compound & space group & method & result & lab value \\
\hline
triclinic Cs1 O6 P1 S1 & P1, #1 & r2SCAN+rVV10 & bulk elastic modulus 17 GPa & - \\
KGaO2 & I-42d & r²SCAN & calculated minimum direct band gap 3.81 eV & - \\
orthorhombic Re4 Si2 Zr1 & Cmmm, #65 & r²SCAN & net spin moment 0.00 μB per atom & - \\
rhombohedral Al6 Rh7 & R$\bar{3}$m, #166 & r²SCAN & calculated bandgap energy 0.00 eV & - \\
tetragonal lanthanum aluminum germanide & I4$_1$md, #109 & r²SCAN & ρ$_{calc}$ 5.60 g/cm³; energy above the lowest-energy combination of other phases -77 meV/atom; E$_{coh}$ 4.60 eV/atom; DOS at E$_F$ 0.12 per eV per atom & - \\
tetragonal B2 Be1 Cr2 & P4/mbm, #127 & r²SCAN & maximum atomic magnetic moment μ$_{max}$ 0.97 μ_B; μ$_{0M}$ 0.57 T; absolute spin polarisation at the Fermi level 97 %; energy advantage of parallel spin alignment over the best alternative arrangement 86 meV per magnetic atom & - \\
monoclinic Br7 Mn2 W1 & P2, #3 & r2SCAN+U+rVV10 & V/N 32.4 Å³ per atom & - \\
GaSiS & R-3m & HSE06 & calculated minimum direct band gap 1.85 eV & - \\
monoclinic lithium metatitanate & C2/m, #12 & r²SCAN & ρ$_{calc}$ 3.46 g/cm³; energy above the lowest-energy combination of other phases -56 meV/atom; E$_{coh}$ 5.60 eV/atom & Li2TiO3 (β, C2/c): density 3.413 g/cm³ (ceramic, biphasic sample, nominal 20 mol% Li2TiO3 in Li4SiO4, XRD Rietveld refinement) \\
tetragonal Ge2 In1 Pa2 & P4/mbm, #127 & r²SCAN & E$_f$ -0.35 eV/atom & - \\
hexagonal barium zirconium selenide & P6$_3$/mmc, #194 & HSE06 & calculated bandgap energy 0.00 eV & - \\
tetragonal Cs1 O4 Pt2 & I4$_1$/a, #88 & GGA-PBEsol & V/N 16.9 Å³ per atom & - \\